First-principles data

ordered CdS0.5Se0.5 [Cm], Cm chemical order, 56% hetero-pairs; GGA-PBEsol; configurational energy relative to the ordered Cm structure containing 44% unlike pairs: -1.837 meV per atom
MgO3Zn2 [Cm], Cm chemical order, 39% hetero-pairs; rVV10 (remark: doubtful: it includes the strain energy of another functional's geometry); configurational energy relative to the ordered Cm structure containing 44% unlike pairs: 0.672 meV per atom
CdTe3Zn2 [Cm], Cm chemical order, 50% hetero-pairs; GGA-PBE; configurational energy relative to the ordered Cm structure containing 44% unlike pairs: -5.894 meV per atom
AlAs3Ga2 [Cm], Cm chemical order, 50% hetero-pairs; PET-OMat-S (machine-learned potential); configurational energy relative to the ordered Cm structure containing 44% unlike pairs: 0.221 meV per atom
ordered AlAs0.5Sb0.5 [Cm], Cm chemical order, 50% hetero-pairs; PBE+D3(BJ) (remark: doubtful: it includes the strain energy of another functional's geometry); configurational energy relative to the ordered Cm structure containing 44% unlike pairs: 4.150 meV per atom
ordered Ga0.5Al0.5P [Cm], Cm chemical order, 50% hetero-pairs; MACE-MPA-0+D3(BJ) (machine-learned potential); configurational energy relative to the ordered Cm structure containing 44% unlike pairs: -0.176 meV per atom
GaAl2N3 [Cm], Cm order with 39% unlike pairs; GGA-PBE; configurational energy relative to the ordered Cm structure containing 44% unlike pairs: -0.815 meV per atom
AlGaAs2 [Cm]; GGA-PBEsol; configurational energy relative to the ordered Cm structure containing 44% unlike pairs: 0.125 meV per atom